{"formula": "barium hafnium sulfide Ba2HfS5", "sg": "P2", "xc": "r2SCAN meta-GGA", "cell volume per atom [Å³/atom]": 27.5}
{"formula": "half-Heusler MgPtSb", "xc": "r2SCAN+rVV10", "cell volume per atom [Å³/atom]": 20.6}
{"formula": "Hf2Os3Ga2", "sg": "I4/mmm", "case": "(001) surface, slab: large", "xc": "the study of adsorption in BEEF-vdW (on RPBE's structures)", "BEEF-vdW ensemble spread in ΔE_ads(CO) [eV]": 0.46}
{"formula": "L10 VPt", "xc": "r2SCAN meta-GGA", "maximum local magnetic moment [μB]": 1.10, "saturation magnetization [T]": 0.00, "absolute DOS spin polarization at E_F [%]": 0.00, "FM stabilisation energy against the most favourable competing order [meV per magnetic atom]": -43}
{"formula": "beryllium silicon nitride", "sg": "P-4m2", "case": "(112) surface", "xc": "r2SCAN meta-GGA", "ionization potential [eV]": 6.38}
{"formula": "Zr-Ru-Pb-Sn compound Zr2Ru4PbSn", "sg": "P4/mmm", "case": "(112) surface", "xc": "r2SCAN meta-GGA", "surface energy [J/m^2]": 1.93}
{"formula": "calcium cadmium hafnium oxide CaCdHf2O6", "sg": "R3", "xc": "r2SCAN meta-GGA", "shear modulus of elasticity [GPa]": 82, "Young's modulus (Y) [GPa]": 214}
{"formula": "rhodium osmium telluride RhOs3Te8", "sg": "R-3", "case": "(10-11) surface, slab: large", "xc": "BEEF-vdW, on RPBE's structures", "energy of adsorption E_ad of hydrogen at the BEEF-vdW level [eV]": -0.59, "energy of adsorption E_ad of oxygen at the BEEF-vdW level [eV]": 1.07, "E_ads(H) − E_ads(O) (BEEF-vdW) [eV]": -1.65}
{"formula": "scandium titanium tungsten carbide Sc6Ti20WC26", "sg": "Fm-3m", "xc": "r2SCAN meta-GGA", "theoretical density [g cm⁻³]": 5.00, "E_hull (compound itself excluded from the hull) [meV/atom]": 40, "cohesive energy [eV per atom]": 6.96, "electronic density of states at the Fermi level N(E_F) [per eV per atom]": 0.12}
{"formula": "KSn6Ge24MoTe32", "sg": "R3m", "xc": "r2SCAN+rVV10", "remark": "the magnetic order is undecided", "maximum local magnetic moment [μB]": 2.24, "saturation magnetization [T]": 0.02, "FM stabilisation energy against the most favourable competing order [meV per magnetic atom]": 0.0}
{"formula": "BiTi6S13Cl", "sg": "R-3", "case": "(0001) surface", "xc": "r2SCAN+rVV10", "surface energy [J/m^2]": 0.13}
{"formula": "lead cadmium ruthenium oxide Pb3CdRu4O14", "sg": "R-3m", "xc": "r2SCAN+U", "shear modulus of elasticity [GPa]": 91, "Young's modulus (Y) [GPa]": 231}
{"formula": "Ti-Pd compound TiPd3", "sg": "P6_3/mmc", "case": "(10-13) surface", "xc": "DFT-LDA", "surface energy [J/m^2]": 2.23}
{"formula": "radium strontium tantalum oxide RaSrTa2O7", "sg": "Immm", "xc": "HSE06 hybrid DFT", "ΔH_f [eV per atom]": -3.12}
{"formula": "LaYO2(O2)", "sg": "Cm", "xc": "r2SCAN meta-GGA", "ΔH_f [eV per atom]": -3.16}
{"formula": "Mg3BeGa5", "sg": "P321", "xc": "r2SCAN meta-GGA", "theoretical band-gap energy [eV]": 0.00}